Calculated properties

Formula & Space group & System & Functional & Result \\
\hline
Gd2C3 & No. 220 & Ba_Gd, 12.5% Ba doping & r²SCAN & average DOS within approximately ±0.4 eV of the Fermi level 0.406 states/eV per atom; spin polarisation near the Fermi level -19.50 %; net magnetic moment of the simulation cell (spin only) 51.38 Bohr magnetons; largest atomic spin magnetic moment 7.124 Bohr magnetons \\
Mg4IrCu3 & P4/mmm & neutral Mg-on-Cu antisite (site 3 of 3), 32-atom cell & vdW-DF-cx & average DOS within approximately ±0.4 eV of the Fermi level 0.373 states/eV per atom \\
Hf3Ta2NbC6 & P-1 & neutral Nb-on-Hf antisite (site 1 of 2), 24-atom cell & r²SCAN+D3(BJ)-ATM & average DOS within approximately ±0.4 eV of the Fermi level 0.274 states/eV per atom \\
Ca2AgCu4As3 & No. 21 & Si_As (4-fold site), substitution level 1/9 & r²SCAN & average DOS within approximately ±0.4 eV of the Fermi level 0.291 states/eV per atom \\
LaCoNi & No. 187 & Au_Co, substitution level 1/8 & r²SCAN & average DOS within approximately ±0.4 eV of the Fermi level 0.907 states/eV per atom \\
Ni2Cu4Al9 & P-3m1 & Cd substituting for Cu (next to 8 Al and 3 Ni), 1 in 12 & optB88-vdW & average DOS within approximately ±0.4 eV of the Fermi level 0.244 states/eV per atom \\
312 MAX phase Zr3C2Sn & - & Hf_Zr (3-fold site), substitution level 1/18 & r²SCAN & average DOS within approximately ±0.4 eV of the Fermi level 0.263 states/eV per atom \\
Ti5GaSb2 & No. 140 & Ga_Ti^× (6-fold site), 32 atoms per supercell & GGA-PBEsol & average DOS within approximately ±0.4 eV of the Fermi level 0.876 states/eV per atom \\
MnCr2GeSe6 & No. 146 & Xe_i^×, 30 atoms per supercell & GGA-PBEsol & average DOS within approximately ±0.4 eV of the Fermi level 0.541 states/eV per atom; spin polarisation near the Fermi level 12.25 %; net magnetic moment of the simulation cell (spin only) 24.99 Bohr magnetons; largest atomic spin magnetic moment 3.323 Bohr magnetons \\
La2Ru3Fe & R-3m & Ca substituting for La, 1 in 8 & GGA-PBEsol & average DOS within approximately ±0.4 eV of the Fermi level 1.164 states/eV per atom; spin polarisation near the Fermi level -20.89 %; net magnetic moment of the simulation cell (spin only) 9.574 Bohr magnetons; largest atomic spin magnetic moment 2.396 Bohr magnetons \\
Ni5Ge3 & No. 193 & V_Ni^× (8-fold site), 32 atoms per supercell & r²SCAN & average DOS within approximately ±0.4 eV of the Fermi level 0.406 states/eV per atom \\
AgInBi & No. 216 & V_Ag^×, 24 atoms per supercell & HSE & average DOS within approximately ±0.4 eV of the Fermi level 0.473 states/eV per atom \\